crystal	system	functional	remark	result
amorphous In-Ga-Zn oxide (In:Ga:Zn = 3:2:1)	O atom (neighbours Ga at 1.85 Å (which has 4 O), Zn at 1.96 Å (4 O), In at 2.07 Å (4 O); 3.66 Å from the defect) at an O vacancy holding one H (charge 0; as H on metal; the missing O was bonded to 3 In; nearest metals In at 2.0 Å, In at 2.3 Å, In at 2.5 Å, In at 3.0 Å and In at 3.5 Å)	LAK on r2SCAN geometries	a learned potential made the glass; it may ionize in a larger cell; this form is never the stable one in HSE06	local s spin magnetization inside the PAW sphere 0.008 electrons; on-site p spin magnetisation within the PAW radius 0.067 electrons
amorphous oxide with a metal composition of In:Ga:Zn = 1:2:1	O atom (neighbours Ga at 1.80 Å (which has 3 O), Zn at 1.94 Å (4 O), In at 2.17 Å (6 O); 2.84 Å from the defect) at an O vacancy (charge +1; the missing O was bonded to 3 Ga; nearest metals Ga at 1.8 Å, Ga at 1.8 Å, Ga at 2.4 Å, Ga at 3.3 Å and Zn at 3.4 Å)	r2SCAN meta-GGA	a learned potential made the glass; this form is never the stable one in HSE06	local s spin magnetization inside the PAW sphere 0.005 electrons; on-site p spin magnetisation within the PAW radius 0.068 electrons
a-In-Zn-O (cation ratio In:Zn = 5:1)	O atom (neighbours Zn at 1.98 Å (which has 4 O), In at 2.11 Å (4 O), In at 2.19 Å (4 O), In at 2.31 Å (6 O); 2.42 Å from the defect) at an O vacancy (charge +1; the missing O was bonded to 3 In; nearest metals In at 2.0 Å, In at 2.0 Å, In at 2.3 Å, Zn at 3.4 Å and Zn at 3.5 Å)	LAK on r2SCAN geometries	a learned potential made the glass; it may ionize in a larger cell; this form is never the stable one in HSE06	local s spin magnetization inside the PAW sphere 0.011 electrons; on-site p spin magnetisation within the PAW radius 0.067 electrons
amorphous oxide with a metal composition of In:Ga:Zn = 2:1:2	In atom (neighbours O at 2.04, 2.04, 2.13, 2.15 and 2.59 Å; nearest metal In at 3.12 Å; 3.61 Å from the defect) at an O vacancy holding one H (charge 0; as H on metal; the missing O was bonded to 2 In and 1 Zn; nearest metals Zn at 1.8 Å, In at 2.1 Å, In at 2.4 Å, Zn at 2.9 Å and Ga at 3.6 Å)	HSE06 on r2SCAN geometries	a learned potential made the glass; this form is never the stable one in HSE06	local s spin magnetization inside the PAW sphere -0.001 electrons; on-site p spin magnetisation within the PAW radius 0.000 electrons; local d spin magnetization in the PAW sphere 0.000 electrons
amorphous InGaZnO4	Zn atom (neighbours O at 1.92, 1.96 and 1.97 Å; nearest metal Ga at 2.94 Å; 1.75 Å from the defect) with the most spin in its sphere at an O vacancy (charge +1; the missing O was bonded to 3 In and 1 Zn; nearest metals Zn at 1.8 Å, In at 2.2 Å, In at 2.4 Å, In at 2.5 Å and Zn at 3.0 Å)	HSE06 on r2SCAN geometries	a learned potential made the glass; this form is never the stable one in HSE06	local s spin magnetization inside the PAW sphere 0.069 electrons; on-site p spin magnetisation within the PAW radius 0.057 electrons; local d spin magnetization in the PAW sphere 0.002 electrons
amorphous In-Ga oxide (In:Ga = 1:1)	Ga atom (neighbours O at 1.81, 1.83 and 1.83 Å; nearest metal Ga at 2.73 Å; 1.77 Å from the defect) at an O vacancy (charge +1; the missing O was bonded to 1 In and 2 Ga; nearest metals Ga at 1.7 Å, Ga at 1.8 Å, In at 2.5 Å, In at 3.5 Å and In at 3.8 Å)	HSE06 on r2SCAN geometries	a learned potential made the glass; this form is never the stable one in HSE06	local s spin magnetization inside the PAW sphere 0.030 electrons; on-site p spin magnetisation within the PAW radius 0.071 electrons; local d spin magnetization in the PAW sphere 0.019 electrons
amorphous oxide with a metal composition of In:Ga:Zn = 2:1:3	Zn atom (neighbours O at 1.92, 1.94 and 2.00 Å; nearest metal Ga at 2.86 Å; 3.33 Å from the defect) at an O vacancy holding one H (charge 0; as H on metal; the missing O was bonded to 1 In and 3 Zn; nearest metals Zn at 1.9 Å, Zn at 2.2 Å, In at 2.2 Å, Zn at 2.4 Å and Zn at 3.2 Å)	HSE06 on r2SCAN geometries	a learned potential made the glass; it may ionize in a larger cell; this form is never the stable one in HSE06	local s spin magnetization inside the PAW sphere 0.021 electrons; on-site p spin magnetisation within the PAW radius 0.030 electrons; local d spin magnetization in the PAW sphere 0.017 electrons
a-In-Ga-O (cation ratio In:Ga = 1:5)	Ga atom (neighbours O at 1.81, 1.85, 1.87 and 1.89 Å; nearest metal Ga at 3.10 Å; 4.29 Å from the defect) at an O vacancy (charge +1; the missing O was bonded to 4 Ga; nearest metals Ga at 1.9 Å, Ga at 2.1 Å, Ga at 2.4 Å, Ga at 2.4 Å and Ga at 3.2 Å)	r2SCAN meta-GGA	a learned potential made the glass; this form is never the stable one in HSE06	local s spin magnetization inside the PAW sphere 0.005 electrons; on-site p spin magnetisation within the PAW radius 0.004 electrons; local d spin magnetization in the PAW sphere 0.001 electrons
a-Ga-Zn-O (cation ratio Ga:Zn = 5:1)	H atom (neighbours Ga at 1.59 Å (which has 4 O); nearest O at 2.53 and 2.57 Å) at an O vacancy holding one H (charge 0; as H on metal; the missing O was bonded to 3 Ga; nearest metals Ga at 1.6 Å, Ga at 1.7 Å, Ga at 1.9 Å, Zn at 3.2 Å and Ga at 3.3 Å)	HSE06 on r2SCAN geometries	a learned potential made the glass; this form is never the stable one in HSE06	local s spin magnetization inside the PAW sphere 0.003 electrons
amorphous Ga-Zn oxide (Ga:Zn = 1:5)	Zn atom (neighbours O at 1.91, 1.96, 2.01 and 2.17 Å; nearest metal Zn at 2.94 Å; 3.06 Å from the defect) at interstitial H (charge 0; as H on metal; nearest metals Zn at 1.7 Å, Zn at 1.8 Å, Zn at 3.1 Å, Zn at 3.3 Å and Ga at 3.3 Å)	LAK on r2SCAN geometries	a learned potential made the glass; the structure isn't a minimum in HSE06; this form is never the stable one in HSE06	local s spin magnetization inside the PAW sphere -0.001 electrons; on-site p spin magnetisation within the PAW radius -0.002 electrons; local d spin magnetization in the PAW sphere 0.005 electrons
amorphous oxide with a metal composition of In:Ga:Zn = 1:3:6	Zn atom (neighbours O at 1.91, 1.94, 1.96 and 2.02 Å; nearest metal Zn at 2.91 Å; 3.95 Å from the defect) at interstitial H (charge 0; as H on metal; nearest metals Zn at 1.7 Å, Zn at 1.7 Å, Zn at 2.6 Å, Zn at 3.3 Å and Ga at 3.4 Å)	HSE06 on r2SCAN geometries	a learned potential made the glass; the structure isn't a minimum in HSE06; this form is never the stable one in HSE06	local s spin magnetization inside the PAW sphere -0.005 electrons; on-site p spin magnetisation within the PAW radius -0.001 electrons; local d spin magnetization in the PAW sphere 0.014 electrons
amorphous oxide with a metal composition of In:Ga:Zn = 1:1:2	Zn atom (neighbours O at 1.88, 1.88, 2.00 and 2.30 Å; H at 1.72 Å; nearest metal In at 3.16 Å; 1.72 Å from the defect) at interstitial H (charge 0; as H on metal; nearest metals Zn at 1.7 Å, In at 1.8 Å, Zn at 2.7 Å, Ga at 3.3 Å and In at 3.4 Å)	LAK on r2SCAN geometries	a learned potential made the glass; the structure isn't a minimum in HSE06; this form is never the stable one in HSE06	local s spin magnetization inside the PAW sphere -0.008 electrons; on-site p spin magnetisation within the PAW radius -0.006 electrons; local d spin magnetization in the PAW sphere 0.091 electrons
a-Ga2O3	Ga atom (neighbours O at 1.89 and 1.92 Å; H at 1.58 Å; nearest metal Ga at 3.03 Å; 1.2 Å from the defect) with the most spin in its sphere at an O vacancy holding one H (charge 0; as H on metal; the missing O was bonded to 2 Ga; nearest metals Ga at 1.2 Å, Ga at 2.2 Å, Ga at 3.2 Å, Ga at 3.5 Å and Ga at 3.5 Å)	r2SCAN meta-GGA	a learned potential made the glass; this form is never the stable one in HSE06	local s spin magnetization inside the PAW sphere 0.078 electrons; on-site p spin magnetisation within the PAW radius 0.153 electrons; local d spin magnetization in the PAW sphere 0.006 electrons
a-Ga-Zn-O (cation ratio Ga:Zn = 2:1)	Zn atom (neighbours O at 1.85, 1.89 and 1.91 Å; nearest metal Ga at 2.89 Å; 4.3 Å from the defect) at an O vacancy (charge +1; the missing O was bonded to 3 Ga; nearest metals Ga at 1.9 Å, Ga at 2.1 Å, Ga at 2.4 Å, Ga at 2.8 Å and Zn at 3.1 Å)	LAK on r2SCAN geometries	a learned potential made the glass; this form is never the stable one in HSE06	local s spin magnetization inside the PAW sphere 0.004 electrons; on-site p spin magnetisation within the PAW radius 0.002 electrons; local d spin magnetization in the PAW sphere 0.001 electrons
amorphous oxide with a metal composition of In:Ga:Zn = 4:1:1	H atom (neighbours Zn at 1.81 Å (which has 4 O); nearest O at 1.86 and 2.51 Å) with the most spin in its sphere at interstitial H (charge 0; as H on metal; nearest metals Zn at 1.8 Å, Zn at 2.3 Å, Zn at 2.3 Å, Ga at 2.3 Å and Ga at 2.5 Å)	LAK on r2SCAN geometries	a learned potential made the glass; the structure isn't a minimum in HSE06; this form is never the stable one in HSE06	local s spin magnetization inside the PAW sphere 0.237 electrons
amorphous In-Ga-Zn oxide (In:Ga:Zn = 1:4:1)	Ga atom (neighbours O at 1.81, 1.81 and 1.87 Å; nearest metal Ga at 3.14 Å; 1.75 Å from the defect) with the most spin in its sphere at an O vacancy (charge +1; the missing O was bonded to 3 Ga; nearest metals Ga at 1.7 Å, Ga at 2.1 Å, Ga at 2.4 Å, Ga at 3.4 Å and In at 3.6 Å)	LAK on r2SCAN geometries	a learned potential made the glass; this form is never the stable one in HSE06	local s spin magnetization inside the PAW sphere 0.053 electrons; on-site p spin magnetisation within the PAW radius 0.072 electrons; local d spin magnetization in the PAW sphere 0.009 electrons
amorphous oxide with a metal composition of In:Ga:Zn = 2:1:1	In atom (neighbours O at 2.11, 2.13, 2.15, 2.28, 2.29 and 2.48 Å; H at 2.03 Å; nearest metal Zn at 2.87 Å; 2.03 Å from the defect) at an O vacancy holding one H (charge 0; as H on metal; the missing O was bonded to 3 In and 1 Zn; nearest metals In at 1.8 Å, Zn at 2.1 Å, In at 2.2 Å, In at 2.4 Å and Ga at 3.3 Å)	HSE06 on r2SCAN geometries	a learned potential made the glass; it may ionize in a larger cell; this form is never the stable one in HSE06	local s spin magnetization inside the PAW sphere 0.003 electrons; on-site p spin magnetisation within the PAW radius 0.007 electrons; local d spin magnetization in the PAW sphere 0.004 electrons
a-In-Ga-O (cation ratio In:Ga = 1:2)	O atom (neighbours Ga at 1.89 Å (which has 4 O), Ga at 1.95 Å (4 O), Ga at 2.11 Å (4 O), In at 2.38 Å (6 O); 2.81 Å from the defect) at an O vacancy (charge +1; the missing O was bonded to 2 In and 1 Ga; nearest metals Ga at 1.9 Å, In at 2.7 Å, Ga at 3.0 Å, Ga at 3.2 Å and In at 3.2 Å)	HSE06 on r2SCAN geometries	a learned potential made the glass; it may ionize in a larger cell; this form is never the stable one in HSE06	local s spin magnetization inside the PAW sphere 0.010 electrons; on-site p spin magnetisation within the PAW radius 0.054 electrons
amorphous oxide with a metal composition of In:Ga:Zn = 2:3:1	In atom (neighbours O at 2.09, 2.11, 2.20, 2.25 and 2.32 Å; H at 2.00 Å; nearest metal In at 2.98 Å; 2.0 Å from the defect) at an O vacancy holding one H (charge 0; as H on metal; the missing O was bonded to 1 In and 2 Ga; nearest metals Ga at 1.8 Å, Ga at 1.9 Å, In at 2.2 Å, Ga at 3.5 Å and Ga at 3.8 Å)	r2SCAN meta-GGA	a learned potential made the glass; this form is never the stable one in HSE06	local s spin magnetization inside the PAW sphere -0.004 electrons; on-site p spin magnetisation within the PAW radius -0.002 electrons; local d spin magnetization in the PAW sphere 0.002 electrons
amorphous oxide with a metal composition of In:Ga:Zn = 1:3:2	O atom (neighbours Ga at 1.83 Å (which has 3 O), Ga at 1.83 Å (4 O), In at 2.19 Å (5 O); 3.41 Å from the defect) at an O vacancy holding one H (charge 0; as H on metal; the missing O was bonded to 1 In and 2 Ga; nearest metals Ga at 1.6 Å, Ga at 1.9 Å, In at 2.5 Å, Zn at 3.3 Å and In at 3.5 Å)	HSE06 on r2SCAN geometries	a learned potential made the glass; it may ionize in a larger cell; this form is never the stable one in HSE06	local s spin magnetization inside the PAW sphere 0.005 electrons; on-site p spin magnetisation within the PAW radius 0.048 electrons
amorphous oxide with a metal composition of In:Ga:Zn = 2:2:1	H atom (neighbours Zn at 1.66 Å (which has 4 O), Ga at 1.92 Å (4 O); nearest O at 2.10 and 2.51 Å) with the most spin in its sphere at interstitial H (charge 0; as H on metal; nearest metals Zn at 1.7 Å, Ga at 1.9 Å, In at 2.9 Å, Ga at 3.1 Å and In at 3.1 Å)	r2SCAN meta-GGA	a learned potential made the glass; the structure isn't a minimum in HSE06; this form is never the stable one in HSE06	local s spin magnetization inside the PAW sphere 0.164 electrons
a-In-Ga-O (cation ratio In:Ga = 2:1)	In atom (neighbours O at 2.04, 2.08, 2.16 and 2.51 Å; nearest metal In at 3.10 Å; 1.86 Å from the defect) with the most spin in its sphere at an O vacancy (charge +1; the missing O was bonded to 3 In and 1 Ga; nearest metals In at 1.9 Å, In at 2.1 Å, Ga at 2.2 Å, In at 2.7 Å and Ga at 3.3 Å)	r2SCAN meta-GGA	a learned potential made the glass; this form is never the stable one in HSE06	local s spin magnetization inside the PAW sphere 0.111 electrons; on-site p spin magnetisation within the PAW radius 0.083 electrons; local d spin magnetization in the PAW sphere 0.006 electrons
amorphous In-Zn oxide (In:Zn = 1:3)	Zn atom (neighbours O at 1.93, 1.93, 2.00 and 2.00 Å; nearest metal Zn at 2.82 Å; 2.71 Å from the defect) at an O vacancy holding two H (charge +1; as two H on metals; the missing O was bonded to 4 Zn; nearest metals Zn at 1.7 Å, Zn at 2.0 Å, Zn at 2.5 Å, Zn at 3.2 Å and Zn at 3.5 Å)	LAK on r2SCAN geometries	a learned potential made the glass; the structure isn't a minimum in HSE06; this form is never the stable one in HSE06	local s spin magnetization inside the PAW sphere -0.002 electrons; on-site p spin magnetisation within the PAW radius -0.002 electrons; local d spin magnetization in the PAW sphere 0.004 electrons
a-In-Zn-O (cation ratio In:Zn = 2:1)	O atom (neighbours Zn at 1.97 Å (which has 4 O), In at 2.09 Å (3 O), In at 2.31 Å (6 O), In at 2.40 Å (5 O); 3.37 Å from the defect) at an O vacancy holding one H (charge 0; as H on metal; the missing O was bonded to 3 In; nearest metals In at 1.7 Å, Zn at 2.4 Å, In at 2.5 Å, Zn at 2.5 Å and Zn at 3.2 Å)	r2SCAN meta-GGA	a learned potential made the glass; the structure isn't a minimum in HSE06; it may ionize in a larger cell; this form is never the stable one in HSE06	local s spin magnetization inside the PAW sphere 0.003 electrons; on-site p spin magnetisation within the PAW radius 0.065 electrons